Q: What does r2SCAN+rVV10 give for an unsupported 3-cation-layer (100) slab cleaved from ferroelectric o-HfO₂ (Pca21) (polar axis [001], no adsorbates) (remark: not checked against measurements; it may have no barrier to the lower form; only metastable; the k-mesh can miss a band edge)?
A: The ionisation energy (mean of both faces) is 6.91 eV, the electron affinity (mean of both faces) is 3.25 eV and the calculated band gap (counting any surface states) is 3.6 eV.

Q: What does r2SCAN+rVV10 give for a free-standing (1̄11) slab of monoclinic (P21/c) Hf₀.₅Zr₀.₅O₂ with 4 cation layers (bare, with alternating planes of hafnium and zirconium) (remark: the same calculation in HSE06 missed its lab check; the k-mesh can miss a band edge)?
A: The ionisation energy (from the bulk band edge, mean of both faces) is 7.21 eV.

Q: What does one-shot HSE06 on r2SCAN+rVV10 orbitals and geometries give for a free-standing (-111) film of 6 cation layers cut from monoclinic (P21/c) ZrO2 (2×1 cell, bare) (remark: not checked against measurements; the k-mesh can miss a band edge)?
A: The ionisation energy (mean of both faces) is 7.60 eV, the electron affinity (mean of both faces) is 2.52 eV and the calculated band gap (counting any surface states) is 5.1 eV.